Simulation summary

## BiSc6Se4 (Cmcm, No. 63)
r2SCAN meta-GGA results
formation energy: -1.47 eV/atom

## CuPSe4 (C2/c, No. 15)
r2SCAN+rVV10 results
formation energy: -0.07 eV/atom